First-principles data

Crystal & Functional & Formation energy per atom [eV atom⁻¹] & lab value \\
\hline
PbFCl-type TbOCl & r2SCAN & -3.5 & formation enthalpy -985 kJ/mol, or -3.4 eV/atom (298 K) \\